Simulation summary

[r2SCAN ΔSCF] alpha-Al2O3 (R-3c), Hf on Al's site next to interstitial O, charge -1, atom: Hf with 7 O at 1.98 to 2.23 Å, part of the defect (remark: such values missed their lab check, which had only other elements; the frozen core may make Hf's shifts 10 to 20% too large): Hf 4f core-level shift with respect to Hf_Al in the +1 charge state = -1.71 eV, initial-state contribution to the Hf 4f core-level shift relative to substitutional Hf on the Al site in charge state +1 = -1.60 eV, final-state relaxation contribution to the Hf 4f BE shift (reference: Hf on the Al sublattice at charge +1) = -0.11 eV
[RPBE ΔSCF on r2SCAN+rVV10 geometries] bare θ-TaN(0001), ending in Ta, C atom (in C3H7O; bonded to H, O and 2 C) of reacted iPrOH (split into C3H7O (on Ta) and H (on Ta)), adsorption density 1.12 nm⁻² (remark: not checked against measurements; the surface is metastable, as it has a lower form; other products may be lower): core-level C 1s binding-energy shift (relative to C bonded to H, O and 2 C in gaseous iPrOH, after adding the adsorbate-free surface's work function) = -0.72 eV
[PBEsol ΔSCF on r2SCAN+rVV10 geometries] AlN(0001), with three F for every four top Al atoms, surface Al atom (bonded to 3 N, and to O of the adsorbate; 1.8 Å below the adsorbate-free surface's top heavy atom) beside intact adsorbed H2O, coverage 1.00 per nm² (remark: its lab check passed, but had no case like this; the slab has an unscreened polarization field; the slab's own field lowers the top's lines by roughly 0.55 eV against the substrate's; a bond of the surface opens): Al 2p3/2 binding energy shift relative to the substrate peak = 0.27 eV
[HSE06] monoclinic zirconium dioxide, Mo_Zr center, minimum-energy configuration at every charge state (remark: not checked against measurements): relaxation volume of the defect with charge +2, electron chemical potential at the VBM = -4.1 Å³, trace of the relaxation volume tensor for q = +2, E_F at the CBM = -5.3 Å³, biaxial strain coefficient of the formation energy ((001) plane, tensile strain positive) in charge state +2, Fermi energy at the valence-band maximum = 180 meV/%, slope of defect formation energy vs. tensile strain, uniaxial stress along [100], charge +2, Fermi level at the valence band edge = 102 meV/%
[rev-vdW-DF2 with HSE06 band edges] GaAlSb2 (P-4m2), Zn on Al's site, an ordered alloy, with the pure elements as reservoirs (remark: not checked against measurements): energy of defect formation with the Fermi level at the gap centre = 0.31 eV, thermodynamically stable charge state at E_F = E_VBM + E_g/2 = -1 e
[RPBE//rev-vdW-DF2] NO on N(CH₃)₂/Mo(110) at a precoverage of 4.5 N(CH₃)₂/nm², slab cell with a surface area of 1.12 nm² (remark: the same calculation in rev-vdW-DF2 missed its lab check on clean surfaces; the layer rearranges into a higher form than its reference, and a lower one may exist): adsorption energy (negative values indicate binding) = -2.37 eV, adsorption energy relative to that on the clean surface (positive = destabilized) = 0.60 eV
[RPBE//rev-vdW-DF2] the reaction SiH3N(CH3)2* → N(CH3)2* + SiH3* on Ru/Si-terminated CsCl-type RuSi(110) precovered with 7.2 Cl per nm², 0.97 nm² cell (remark: the barrier may be too high, as the path starts above the reactants' lowest state; the layer rearranges into a higher form than its reference, and a lower one may exist; only an estimate, as no saddle converged): transition-state level on the energy profile, with the gas-phase reactant as zero = 3.85 eV, transition-state destabilisation relative to the clean surface, both energies referenced to the gas (positive = less stable) = 3.62 eV
[HSE06] N_O + F near the interface of amorphous SiO₂ on amorphous InGaZnO₄, 1.3 Å from interface 1 on the amorphous InGaZnO₄ side (remark: one site in one model; its depth differs with its charge): total spin magnetization in charge state +2 = 2 μ_B, largest atomic Hirshfeld spin population, on N, charge state +2 = 1.02 μ_B
[LAK with a full core hole on r2SCAN geometries] amorphous mixed oxide of indium, gallium and zinc in the atomic proportions 2:1:1, O atom (neighbours In at 2.00 Å (which has 5 O), In at 2.05 Å (5 O), In at 2.11 Å (6 O)), quenched structure 5, no defects, broadening of 1 eV, energy axis shifted so the ZnO peak matches experiment (remark: not checked against measurements; a learned potential made the glass): oxygen K-edge photoabsorption cross section at peak 1 of 2 = 0.93 Mb, σ_peak (O K-edge, 2nd of 2 peaks) = 0.84 Mb
[transition-state theory on RPBE with r2SCAN+rVV10's prefactor] isolated Ta adatom at the B-type step (triangular microfacet) on Re(0001) (remark: the same calculation in r2SCAN+rVV10 missed its lab check on barriers; the prefactor is assumed, and may be tenfold off): push-out rate per path for descending the step at 25 °C = 0.00065 s⁻¹, push-out rate per path for descending the step at 100 °C = 0.83 s⁻¹, push-out rate per path for descending the step at 250 °C = 2900 s⁻¹, push-out rate per path for descending the step at 400 °C = 260000 s⁻¹
[r2SCAN+rVV10 on rescaled r2SCAN geometries] cubic titanium monocarbide (Fm-3m, No. 225), Ar trapped at a vacancy of C (remark: not checked against measurements; the lowest interstitial has a host atom off its site, which may take a high barrier to reach): base-10 logarithm of the number of vacancies per host atom needed to bind half of the argon atoms at 100 °C = -55.5, base-10 logarithm of the number of vacancies per host atom needed to bind half of the argon atoms at 400 °C = -30.2, base-10 logarithm of the number of vacancies per host atom needed to bind half of the argon atoms at 800 °C = -18.5
[DD-r2SCAN] beta-gallium(III) oxide, C_O-Hᵢ complex, O site type: 3 × Ga at mean 1.91 Å, spin polarization 0 μB at q = +1 and 1 μB at q = 0, metastable minimum used for q = +1 (remark: a lower electronic state was found; one charge is never the lowest (negative U); from an extrapolated curve; such values missed their lab check): reorganisation energy λ for q = 0, starting at the q = +1 equilibrium geometry = 4.15 eV
[transition-state theory with Eckart tunneling on r2SCAN-D4//ωB97X-D3(BJ)] gas-phase OA reaction Rh(C₂H₄)₂(acac) + H₂S ⟶ RhH(C₂H₄)₂(acac)(SH), acac: acetylacetonate (remark: the same calculation in ωB97M-V missed its lab check on rates; may be far slower at low pressure): log₁₀ of the second-order rate constant (cm³ molecule⁻¹ s⁻¹) in the infinite-pressure limit at 100 °C = -19.0, log₁₀ of the second-order rate constant (cm³ molecule⁻¹ s⁻¹) in the infinite-pressure limit at 200 °C = -17.7, log₁₀ of the second-order rate constant (cm³ molecule⁻¹ s⁻¹) in the infinite-pressure limit at 300 °C = -16.8, log₁₀ of the second-order rate constant (cm³ molecule⁻¹ s⁻¹) in the infinite-pressure limit at 400 °C = -16.2
[HSE06 + one-dimensional multiphonon theory] 4H-silicon carbide (P6₃mc, No. 186), complex of a vanadium atom occupying a Si lattice site and a vacancy on the C sublattice, on the hexagonal C and hexagonal Si sites, magnetic moment 1 μB in the +2 charge state and 2 μB in the +1 state, metastable configuration at charge +2 (remark: such values missed their lab check badly, and real capture can be far faster): direct MPE hole capture cross section at 300 K (initial charge +1) = 4e-18 cm², direct MPE hole capture cross section at 150 K (initial charge +1) = 7.2e-19 cm², direct MPE hole capture cross section at 450 K (initial charge +1) = 8.4e-18 cm², direct multiphonon hole capture coefficient at 300 K for the defect in charge state +1 = 3.6e-11 cm³/s, activation energy of the hole capture cross section near 300 K for charge state +1 = 0.05 eV
[PBEsol ΔSCF on r2SCAN+rVV10 geometries] bare monoclinic HfO2(001), C atom (bonded to H, 2 C and Ru; one of 8 alike) of intact adsorbed RuCp2, coverage 0.95 per nm² (remark: its lab check passed, but had no case like this; the surface is metastable, as it has a lower form; a bond of the surface opens): C 1s binding energy (referenced to the vacuum level of the adsorbate-free surface, calibrated to one measured line) = 290.74 eV
[r2SCAN+rVV10] hydroxyl-covered wurtzite-type ZnO(0001) with 5.6 bridged OH groups per nm², band of the rock of CH3 bonded to Si (the 3rd highest in wavenumber of 3 such; one mode per cell) at the reacting site after the step O-H* + SiMe3(NMe2) → O-SiMe3* + HNMe2, 1.1 nm² per periodic cell (remark: such values missed their lab check in r2SCAN+rVV10; the slab has an unscreened polarization field; the product may have lower forms): ω_harm = 653 cm^-1, harmonic band position after H → D exchange = 490 cm^-1
[ωB97M-V/SMD//B3LYP-D4] intermediate in the aqueous cleavage of the Si-Br bond of Si(SiH3)3-Br (a cluster model of silicon after a halogen's etch) by HF, 6 further explicit waters, etchant at 1 mol/L, associative path; at this point: adduct: Si–Br(leaving group) Wiberg bond index = 0.26, IAO charge on the central Si atom = 0.42 e, IAO partial charge of the leaving bromine atom = -0.69 e, bond order (Wiberg) of the new Si–F linkage = 0.44
[transition-state theory on HSE06-D3(BJ)//r2SCAN+rVV10 with a ωB97M-V cluster correction] dried amorphous SiO2, with strained, exposed Si and 1.4 free OH per nm², reaction O-H* + InMe3 → O-InMe2* + CH4 (first ligand exchange), A_cell = 1.45 nm² (remark: r2SCAN+rVV10 missed its lab check on barriers; may bind too strongly, as part of the slab is held; one patch of a glass that a learned potential made): log10 k for the surface reaction of the adsorbed reactant (k in s⁻¹, 100 °C) = 4.6, log10 k for the surface reaction of the adsorbed reactant (k in s⁻¹, 200 °C) = 6.2, log10 k for the surface reaction of the adsorbed reactant (k in s⁻¹, 300 °C) = 7.2, log10 k for the surface reaction of the adsorbed reactant (k in s⁻¹, 400 °C) = 7.9
[DD-PBE0 on HSE06 geometries] zinc-blende SiGe, vanadium atom occupying a Si lattice site, an ordered alloy, charge -1, spin 1, about Td symmetry, nucleus: Ge with 3 Si at 2.38 to 2.39 Å and 1 V at 2.47 Å, 2.47 Å from the atom with the most spin, mean of 4 alike: site spin magnetisation (Voronoi-cell integration) = -0.026 electrons
[HSE06] zinc-blende gallium(III) phosphide, Hf_Ga center, charge -1, spin 1, about C3v symmetry, nucleus: P with 3 Ga at 2.34 Å and 1 Hf at 2.49 Å, 2.49 Å from the atom with the most spin (remark: the isotropic part lacks core polarization): smallest-magnitude principal value of the ³¹P hyperfine tensor = -40.0 MHz, ³¹P principal hyperfine coupling constant (intermediate in magnitude) = -40.0 MHz, ³¹P principal hyperfine coupling constant (largest in magnitude) = -41.7 MHz
[HSE06 ΔSCF on r2SCAN+rVV10 geometries] Si(100)-(2×1), with one OH and one H on each dimer, and every OH on the same side of the row, C atom (in a molecule with no bond to the surface; bonded to 3 H and C; one of 2 alike) of intact adsorbed acetone, coverage 0.85 per nm² (remark: the surface is metastable, as it has a lower form; at best metastable, as a reacted form is lower): C 1s binding energy (referenced to the vacuum level of the adsorbate-free surface, calibrated to one measured line) = 290.88 eV
[r2SCAN ΔSCF on r2SCAN+rVV10 geometries] clean Cu(100), O atom (bonded to 2 H, and to Cu of the surface) of intact adsorbed H2O, adsorption density 0.99 nm⁻²: O 1s BE (vs. E_F, one-point calibration to experiment) = 533.38 eV
[LC-ωPBE-D3(BJ)/SMD//B3LYP-D4 with no outer waters and a literature proton hydration energy] solution-phase equilibrium [Sc(C₆H₅O₂)(H₂O)₆]²⁺ ⇌ [Sc(C₆H₄O₂)(H₂O)₄]⁺ + H⁺ + 2 H₂O (solvent: water), ligand, in any protonation state: catecholate (remark: the same calculation in ωB97M-V/SMD missed its lab check; the method's mean absolute error on like measurements is 4.1 log units): pKa (25 °C) = -3.2
[r2SCAN ΔSCF on r2SCAN+rVV10 geometries] β-Si₃N₄(0001) surface with 6.0 NH₂ and 6.0 NH groups per nm², Si atom (in C6H18N3Si; bonded to 3 N, and to N of the surface) of the adsorbed product of the step N-H* + SiH(NMe2)3 → N-Si(NMe2)3* + H2, adsorption density 0.67 nm⁻² (remark: its lab check passed, but had no case like this; the product may have lower forms): Si 2p3/2 binding energy (referenced to the vacuum level of the adsorbate-free surface, calibrated to one measured line) = 105.25 eV, Si 2p3/2 binding energy shift relative to the substrate peak = 0.58 eV, initial-state term of ΔE_B(Si 2p3/2) relative to the substrate line = 0.18 eV, final-state term of ΔE_B(Si 2p3/2) relative to the substrate peak = 0.40 eV
[rev-vdW-DF2] clean RuO₂(110) surface, ordered monolayer of the thiol C8H18S (R-SH → RS* + H*, R = octyl, H* on a surface anion) (remark: this kind of calculation missed its lab check; r2SCAN+rVV10's magnetism here may be an artefact; at one density or more, a packing that reacted further is lower, so the layer may not last; at one density or more, without spin, though the layer may be magnetic): molecular areal density of lowest energy per molecule (candidates 2.55, 3.4 and 5.1) = 2.55 molecules/nm²
[r2SCAN on HSE06 geometries] rutile GeO2 (P42/mnm), Ag on Ge's site, charge -1, spin 1, about D2h symmetry: N↑ − N↓ summed over all Ag atoms = 0.90 electrons, N↑ − N↓ summed over all Ge atoms = 0.02 electrons, N↑ − N↓ summed over all O atoms = 1.09 electrons
[optB88-vdW//rev-vdW-DF2] reaction Ru(tmm)* → Ru* + tmm* on Al/Ru-terminated RuAl(110), tmm: trimethylenemethane (remark: this method puts whole depositions too far uphill): Δ_rE for separately adsorbed species = 0.35 eV
[r2SCAN] substitutional Li on the Nb site in amorphous NbN, mean value over the sites sampled (remark: not checked against measurements; a learned potential made the glass; some hops end in hardly any well; only 2 sites gave a value; sites were chosen for an easy hop of the host's atom): E_m (hop into adjacent Nb vacancy) = 0.39 eV, vacancy-hop activation energy relative to Nb self-diffusion (migration barrier difference minus binding energy) = -1.85 eV
[RPBE on r2SCAN geometries] orthorhombic dinickel silicide (Pnma, No. 62), Na diffusion via vacancies, at a Ni lattice site with a paired Ni vacancy, cell axes ordered b < a < c (remark: not checked against measurements): E_b(solute–vacancy), with E_b > 0 for attraction = 0.29 eV
[rev-vdW-DF2//r2SCAN+rVV10] clean (110) facet of rutile-structured SnO₂, reaction Sn(acnac)2* + Hacnac(g) → Sn(acnac)3* + H* (on O) (acnac = 4-iminopent-2-en-2-olate) at a top Sn atom (originally bonded to 5 O), 1.29 nm² slab cell (remark: not checked against measurements; a state may be metastable; crowded by its periodic images; sensitive to the slab's thickness): reaction energy of the ligand uptake step = -1.09 eV
[HISS] vacant Ge site near the boundary between Al₂O₃ and a Ge(001) substrate, 4-fold Ge-coordinated site in Ge, 7.6 Å away from interface 1, where the upper Ge(001) face meets Al₂O₃ (remark: one site in one model; one charge is only metastable; includes a wider rearrangement of the stack; a nearby site is lower; a lower state of another sort isn't counted; not converged with the cell's size; the same calculation in HSE06 missed its lab check): energy of the -3/-4 charge transition level above the valence-band maximum of germanium = 1.11 eV
[ωB97M-V/C-PCM//B3LYP-D4] the aqueous cleavage of the Sn-O bond of Sn(OH)3-OSi(OH)3 (a cluster model of a silicate of Sn) by F⁻, 3 further explicit waters, etchant at 1 mol/L, a path on which the metal first binds the new group (remark: this method missed its lab check; the metal has fewer neighbors than in many solids, so may react far more easily than its film; the metal may hold too few waters; ωB97M-V's barriers on metals are below measured ones; forms with a further bridge, which can be much lower, were left out): activation free energy at 25 °C (largest rise from the reactants or any earlier minimum) = 41.4 kJ/mol, per-bond log10 TST rate (rate in s⁻¹) for 1 M etchant at T = 25 °C = 5.5